compound & case & method & result \\
\hline
gaseous Rh(dmap)3 & dmap: 1-dimethylamino-2-propoxo & PBE0-D3(BJ) & Rh-O bond distance, center to ligand 1.968 Å; Rh-N bond distance, center to ligand 2.247 Å; q(Rh) of the central atom, IAO 1.02 e; Bader charge of the central Rh atom 1.24 e \\
bimolecular gas-phase O-transfer step from RhCl(CO) + N$_{2}$O to RhOCl(CO) + N$_{2}$ & - & ωB97X-D3(BJ) & length of the newly formed Rh–O bond in the first product 1.72 Å; Mayer bond order between the newly bonded Rh and O atoms in the first product 1.59; q$_{Hirshfeld}$(Rh) in product 1 0.45 e \\
the transition state of the gas-phase silylation Rh(C2H4)2(acac) + SiH4 → Rh(C2H4)2(SiH3) + Hacac & singlet path, step 2 of 2; Hacac: acetylacetone (enol), acac: acetylacetonate & ωB97X-D3(BJ) & Rh–O separation for the bond that undergoes scission in the reaction 2.04 Å; MBO(Rh–O) for the bond broken during the reaction 0.41; H–Si separation for the bond that undergoes scission in the reaction 2.06 Å; MBO(H–Si) for the bond broken during the reaction 0.13; rhodium–silicon distance for the bond that the reaction forms 2.27 Å; Rh–Si Mayer BO (bond made in the reaction) 1.03 \\
gaseous Rh(acac)3 & name: tris(acetylacetonato)rhodium & ωB97X-D3(BJ) & center–ligand internuclear distance R(Rh–O) 1.996 Å; smallest ∠(O–Rh–O) 88 degrees; largest O–Rh–O bond angle 176 degrees \\
gaseous Rh(O2CH)⁺ & doublet, cation of: (formato)rhodium & ωB97X-D3(BJ) & center–ligand internuclear distance R(Rh–O) 1.973 Å; angle O-Rh-O 65 degrees \\
the reactant complex of the gas-phase protolysis Rh(acac)(cod) + N2H4 → Rh(NH2NH)(cod) + Hacac & singlet; Hacac: acetylacetone (enol), acac: acetylacetonate, cod: 1,5-cyclooctadiene & ωB97X-D3(BJ) & Rh–O separation for the bond that undergoes scission in the reaction 2.05 Å; MBO(Rh–O) for the bond broken during the reaction 0.73; H–N separation for the bond that undergoes scission in the reaction 1.02 Å; MBO(H–N) for the bond broken during the reaction 0.96; rhodium–nitrogen distance for the bond that the reaction forms 3.42 Å; Rh–N Mayer BO (bond made in the reaction) 0.06 \\
gaseous Rh(OAc)⁺ & doublet, cation of: (acetato)rhodium & ωB97X-D3(BJ) & center–ligand internuclear distance R(Rh–O) 1.965 Å; angle O-Rh-O 66 degrees \\
gaseous RhOCl2 & name: dichlorooxorhodium & ωB97X-D3(BJ) & Rh–O distance 1.620 Å; center–ligand internuclear distance R(Rh–Cl) 2.182 Å; angle Cl-Rh-Cl 113 degrees; θ_Cl-Rh-O 124 degrees \\
gaseous Rh(dmae)2⁻ & singlet, anion of: bis(2-dimethylaminoethoxo)rhodium & ωB97X-D3(BJ) & center–ligand internuclear distance R(Rh–O) 2.092 Å; center–ligand internuclear distance R(Rh–N) 2.099 Å; angle N-Rh-N 179 degrees; smallest angle between Rh–N and Rh–O bonds at the same Rh atom 85 degrees; largest N–Rh–O bond angle 95 degrees; angle O-Rh-O 180 degrees \\
the transition state of the gas-phase ligand exchange Rh(acac)(cod) + AlH3 → RhH(cod) + AlH2(acac) & singlet path, step 2 of 2; acac: acetylacetonate, cod: 1,5-cyclooctadiene & ωB97X-D3(BJ) & Rh–O separation for the bond that undergoes scission in the reaction 2.10 Å; MBO(Rh–O) for the bond broken during the reaction 0.11; Al–H separation for the bond that undergoes scission in the reaction 1.78 Å; MBO(Al–H) for the bond broken during the reaction 0.45; rhodium–hydrogen distance for the bond that the reaction forms 1.67 Å; Rh–H Mayer BO (bond made in the reaction) 0.51 \\
intermediate of the gas-phase silylation Rh(acac)(cod) + Si2H6 → Rh(SiH3)(cod) + SiH3OC(CH3)(CHC(CH3)(O)) & singlet, whose only reacting bonds are the old Rh-O and the new Rh-Si; acac: acetylacetonate, cod: 1,5-cyclooctadiene & ωB97X-D3(BJ) & Rh–O separation for the bond that undergoes scission in the reaction 2.05 Å; MBO(Rh–O) for the bond broken during the reaction 0.77; bond length d_Si–Si of the cleaving bond 2.94 Å; MBO(Si–Si), bond broken by the reaction 0.15; rhodium–silicon distance for the bond that the reaction forms 2.30 Å; Rh–Si Mayer BO (bond made in the reaction) 0.89 \\
gaseous Rh(OMe)2 & name: dimethoxorhodium & ωB97X-D3(BJ) & center–ligand internuclear distance R(Rh–O) 1.931 Å; angle O-Rh-O 180 degrees \\
gaseous Rh(OAc)2⁻ & singlet, anion of: bis(acetato)rhodium & ωB97X-D3(BJ) & center–ligand internuclear distance R(Rh–O) 2.147 Å; smallest ∠(O–Rh–O) 61 degrees; largest O–Rh–O bond angle 180 degrees \\
transition state of the gas-phase ligand exchange Rh(acac)(cod) + Zn(C2H5)2 → Rh(C2H5)(cod) + Zn(C2H5)(acac) & singlet path; acac: acetylacetonate, cod: 1,5-cyclooctadiene & ωB97X-D3(BJ) & d(Rh–O) of the breaking bond 2.08 Å; bond order (Mayer) of the Rh–O bond undergoing cleavage 0.43; d(Zn–C) of the breaking bond 2.04 Å; bond order (Mayer) of the Zn–C bond undergoing cleavage 0.74; r_Rh–C (forming bond) 2.48 Å; Mayer bond order of the forming Rh-C bond 0.29 \\
gaseous Rh(O)H2⁻ & singlet, anion of: dihydridooxorhodium & ωB97X-D3(BJ) & Rh–O distance 1.721 Å; center–ligand internuclear distance R(Rh–H) 1.570 Å; angle H-Rh-H 89 degrees; θ_H-Rh-O 118 degrees \\